DFT results

crystal  system  functional  substitution energy [eV]
stannite Cu₂HgGeS₄  selenium substitutional on sulfur, on 1 of 16 sublattice sites  r²SCAN  0.2